Computed values

Crystal & Symmetry & Case & Method & Remark & Result \\
\hline
tetragonal ScInN$_2$ & #123 & - & LDA+SOC & doubtful & directionally averaged hole effective mass (harmonic mean) 0.512 m_0 \\
orthorhombic LaTiNO$_2$ & #51 & - & PBEsol & - & directionally averaged hole effective mass (harmonic mean) 0.421 m_0 \\
cubic Sn$_3$As$_4$ & #215 & - & PBEsol+D3(BJ) & - & directionally averaged hole effective mass (harmonic mean) 0.315 m_0; G$_{Hill}$ 25.31 GPa; modulus of elasticity (Hill average) 64.56 GPa; stiffness matrix element C11 70.40 GPa; stiffness matrix element C12 36.69 GPa \\
trigonal SrGeMoO$_6$ & #149 & - & rVV10 & - & directionally averaged hole effective mass (harmonic mean) 2.410 m_0 \\
monoclinic MgZnO$_2$ & #8 & - & PBE+D3(BJ) & - & directionally averaged hole effective mass (harmonic mean) 0.869 m_0 \\
trigonal Cd$_2$SSe & #156 & (0001)-plane biaxial strain: -1% & PBE+D4 & - & directionally averaged hole effective mass (harmonic mean) 0.252 m_0; strain energy 1.429 meV atom⁻¹; average in-plane stress (tensile positive) -0.874 GPa \\
tetragonal BaSrHfZrO$_6$ & #129 & shear strain of +1.5% between the [001] and [110] directions & PBEsol & doubtful & directionally averaged hole effective mass (harmonic mean) 1.196 m_0 \\
Sr4ZrTi3O12 & Pmmm & at 4 GPa & PBE & - & directionally averaged hole effective mass (harmonic mean) 1.247 m_0 \\
rhombohedral Hf$_3$Si$_3$N$_8$ & #146 & - & GLLB-SC & - & directionally averaged hole effective mass (harmonic mean) 2.636 m_0 \\
H4MgCdO4 & - & sheet, +4% biaxial strain in its plane & r2SCAN & doubtful & directionally averaged hole effective mass (harmonic mean) 1.472 m_0 \\
trigonal Cd$_6$S$_2$Se$_3$Te & #157 & - & TASK & - & directionally averaged hole effective mass (harmonic mean) 0.390 m_0 \\
orthorhombic Na$_2$CaSe$_2$ & #72 & - & mBJ & doubtful & directionally averaged hole effective mass (harmonic mean) 1.465 m_0 \\
trigonal InGaAlP$_3$ & #156 & - & PBE & - & directionally averaged hole effective mass (harmonic mean) 0.285 m_0 \\
tetragonal Na$_2$PtH$_4$ & #139 & (100)-plane biaxial strain: +3% & LDA & doubtful & directionally averaged hole effective mass (harmonic mean) 1.986 m_0 \\
tetragonal SrHfN$_2$ & #129 & P = 20 GPa & r2SCAN & - & directionally averaged hole effective mass (harmonic mean) 0.520 m_0 \\
AgLi3Se2 & R-3m & - & PBE+SOC & doubtful & directionally averaged hole effective mass (harmonic mean) 0.743 m_0 \\